formula & case & theory & remark & result \\
\hline
free pair of neutral technetium and lanthanum atoms & lowest electronic state found, head-on collision, by centre-of-mass energy & scalar-relativistic ωB97M-V & not checked against measurements & turning-point distance for a collision energy of 1 eV 1.735 Å; turning-point distance for a collision energy of 3 eV 1.686 Å; turning-point distance for a collision energy of 10 eV 1.577 Å; turning-point distance for a collision energy of 30 eV 1.415 Å; turning-point distance for a collision energy of 100 eV 1.191 Å; turning-point distance for a collision energy of 300 eV 0.966 Å \\
free pair of neutral gallium and molybdenum atoms & lowest electronic state found, head-on collision, by centre-of-mass energy & scalar-relativistic r2SCAN & not checked against measurements & turning-point distance for a collision energy of 1000 eV 0.613 Å; turning-point distance for a collision energy of 3000 eV 0.4371 Å \\
an isolated pair of neutral Mg and Hg atoms & lowest electronic state found, head-on collision, by centre-of-mass energy & scalar-relativistic PBE0 & not checked against measurements & turning-point distance for a collision energy of 1 eV 2.303 Å; turning-point distance for a collision energy of 3 eV 2.000 Å; turning-point distance for a collision energy of 10 eV 1.653 Å; turning-point distance for a collision energy of 30 eV 1.350 Å; turning-point distance for a collision energy of 100 eV 1.052 Å; turning-point distance for a collision energy of 300 eV 0.799 Å \\
free pair of neutral beryllium and chromium atoms & lowest electronic state found, head-on collision, by centre-of-mass energy & scalar-relativistic r2SCAN & not checked against measurements & turning-point distance for a collision energy of 1 eV 1.732 Å; turning-point distance for a collision energy of 3 eV 1.518 Å; turning-point distance for a collision energy of 10 eV 1.170 Å; turning-point distance for a collision energy of 30 eV 0.899 Å; turning-point distance for a collision energy of 100 eV 0.668 Å; turning-point distance for a collision energy of 300 eV 0.4618 Å \\
free pair of neutral antimony and lead atoms & lowest electronic state found, head-on collision, by centre-of-mass energy & scalar-relativistic PBE0 & not checked against measurements & turning-point distance for a collision energy of 300 eV 1.044 Å; turning-point distance for a collision energy of 1000 eV 0.782 Å; turning-point distance for a collision energy of 3000 eV 0.574 Å \\
an isolated pair of neutral Ti and Cu atoms & lowest electronic state found, head-on collision, by centre-of-mass energy & scalar-relativistic PBE0 & not checked against measurements & turning-point distance for a collision energy of 1 eV 1.782 Å; turning-point distance for a collision energy of 3 eV 1.640 Å; turning-point distance for a collision energy of 10 eV 1.410 Å; turning-point distance for a collision energy of 30 eV 1.182 Å; turning-point distance for a collision energy of 100 eV 0.932 Å; turning-point distance for a collision energy of 300 eV 0.712 Å \\
an isolated pair of neutral Rb and Tc atoms & lowest electronic state found, head-on collision, by centre-of-mass energy & scalar-relativistic MP2 & not checked against measurements; less sure, as one determinant describes the pair poorly & turning-point distance for a collision energy of 1 eV 2.338 Å \\
pair of neutral Cr atoms in vacuum & lowest electronic state found, head-on collision, by centre-of-mass energy & scalar-relativistic MP2 & not checked against measurements; far from CCSD(T), as second order isn't enough & turning-point distance for a collision energy of 3 eV 1.530 Å; turning-point distance for a collision energy of 30 eV 1.039 Å \\
free pair of neutral chlorine and mercury atoms & lowest electronic state found, head-on collision, by centre-of-mass energy & scalar-relativistic LDA & not checked against measurements & turning-point distance for a collision energy of 1000 eV 0.613 Å; turning-point distance for a collision energy of 3000 eV 0.4302 Å \\
free pair of neutral carbon and gallium atoms & lowest electronic state found, head-on collision, by centre-of-mass energy & scalar-relativistic ωB97M-V & not checked against measurements & turning-point distance for a collision energy of 1000 eV 0.3598 Å; turning-point distance for a collision energy of 3000 eV 0.2199 Å \\
free pair of neutral tin and iodine atoms & lowest electronic state found, head-on collision, by centre-of-mass energy & scalar-relativistic PBE0 & not checked against measurements & turning-point distance for a collision energy of 1000 eV 0.739 Å; turning-point distance for a collision energy of 3000 eV 0.532 Å \\
free pair of neutral boron and carbon atoms & lowest electronic state found, head-on collision, by centre-of-mass energy & scalar-relativistic CCSD(T) & not checked against measurements; less sure, as one determinant describes the pair poorly & turning-point distance for a collision energy of 30 eV 0.737 Å \\
free pair of neutral oxygen and iridium atoms & lowest electronic state found, head-on collision, by centre-of-mass energy & scalar-relativistic CCSD(T) & not checked against measurements & turning-point distance for a collision energy of 300 eV 0.683 Å; turning-point distance for a collision energy of 1000 eV 0.486 Å; turning-point distance for a collision energy of 3000 eV 0.3297 Å \\
free pair of neutral cobalt and molybdenum atoms & lowest electronic state found, head-on collision, by centre-of-mass energy & scalar-relativistic PBE0 & not checked against measurements & turning-point distance for a collision energy of 1 eV 1.806 Å; turning-point distance for a collision energy of 3 eV 1.625 Å; turning-point distance for a collision energy of 10 eV 1.420 Å; turning-point distance for a collision energy of 30 eV 1.227 Å; turning-point distance for a collision energy of 100 eV 1.002 Å; turning-point distance for a collision energy of 300 eV 0.798 Å \\
free pair of neutral oxygen and chromium atoms & lowest electronic state found, head-on collision, by centre-of-mass energy & scalar-relativistic MP2 & not checked against measurements & turning-point distance for a collision energy of 1 eV 1.223 Å; turning-point distance for a collision energy of 3 eV 1.179 Å; turning-point distance for a collision energy of 10 eV 1.080 Å; turning-point distance for a collision energy of 30 eV 0.923 Å; turning-point distance for a collision energy of 100 eV 0.723 Å; turning-point distance for a collision energy of 300 eV 0.552 Å \\
free pair of neutral strontium and molybdenum atoms & lowest electronic state found, head-on collision, by centre-of-mass energy & scalar-relativistic PBE0 & not checked against measurements & turning-point distance for a collision energy of 1000 eV 0.651 Å; turning-point distance for a collision energy of 3000 eV 0.4655 Å \\
free pair of neutral manganese and xenon atoms & lowest electronic state found, head-on collision, by centre-of-mass energy & scalar-relativistic LDA & not checked against measurements & turning-point distance for a collision energy of 1 eV 2.293 Å; turning-point distance for a collision energy of 3 eV 2.014 Å; turning-point distance for a collision energy of 10 eV 1.695 Å; turning-point distance for a collision energy of 30 eV 1.417 Å; turning-point distance for a collision energy of 100 eV 1.117 Å; turning-point distance for a collision energy of 300 eV 0.867 Å \\
free pair of neutral sodium and barium atoms & lowest electronic state found, head-on collision, by centre-of-mass energy & scalar-relativistic PBE0 & not checked against measurements & turning-point distance for a collision energy of 1 eV 2.612 Å; turning-point distance for a collision energy of 3 eV 2.170 Å; turning-point distance for a collision energy of 10 eV 1.742 Å; turning-point distance for a collision energy of 30 eV 1.387 Å; turning-point distance for a collision energy of 100 eV 1.022 Å; turning-point distance for a collision energy of 300 eV 0.769 Å \\
free pair of neutral fluorine and rhodium atoms & lowest electronic state found, head-on collision, by centre-of-mass energy & scalar-relativistic CCSD(T) & not checked against measurements & turning-point distance for a collision energy of 1000 eV 0.4648 Å; turning-point distance for a collision energy of 3000 eV 0.3035 Å \\
free pair of neutral rubidium and cesium atoms & lowest electronic state found, head-on collision, by centre-of-mass energy & scalar-relativistic Hartree-Fock & not checked against measurements & turning-point distance for a collision energy of 1000 eV 0.705 Å; turning-point distance for a collision energy of 3000 eV 0.4946 Å \\
an isolated pair of neutral H and Ag atoms & lowest electronic state found, head-on collision, by centre-of-mass energy & scalar-relativistic CCSD(T) & not checked against measurements & turning-point distance for a collision energy of 1 eV 1.113 Å; turning-point distance for a collision energy of 3 eV 1.035 Å; turning-point distance for a collision energy of 10 eV 0.883 Å; turning-point distance for a collision energy of 30 eV 0.704 Å; turning-point distance for a collision energy of 100 eV 0.508 Å; turning-point distance for a collision energy of 300 eV 0.3464 Å \\
free pair of neutral tellurium and iodine atoms & lowest electronic state found, head-on collision, by centre-of-mass energy & scalar-relativistic ωB97M-V & not checked against measurements & turning-point distance for a collision energy of 1000 eV 0.748 Å; turning-point distance for a collision energy of 3000 eV 0.536 Å \\
free pair of neutral xenon and thallium atoms & lowest electronic state found, head-on collision, by centre-of-mass energy & scalar-relativistic LDA & not checked against measurements; lacks spin-orbit coupling, which matters here & turning-point distance for a collision energy of 1 eV 2.551 Å; turning-point distance for a collision energy of 3 eV 2.289 Å; turning-point distance for a collision energy of 10 eV 1.956 Å; turning-point distance for a collision energy of 30 eV 1.643 Å; turning-point distance for a collision energy of 100 eV 1.317 Å \\
free pair of neutral lanthanum and osmium atoms & lowest electronic state found, head-on collision, by centre-of-mass energy & scalar-relativistic PBE0 & not checked against measurements; lacks spin-orbit coupling, which matters here & turning-point distance for a collision energy of 1 eV 1.736 Å; turning-point distance for a collision energy of 3 eV 1.696 Å; turning-point distance for a collision energy of 10 eV 1.601 Å; turning-point distance for a collision energy of 30 eV 1.449 Å; turning-point distance for a collision energy of 100 eV 1.230 Å; turning-point distance for a collision energy of 300 eV 1.009 Å \\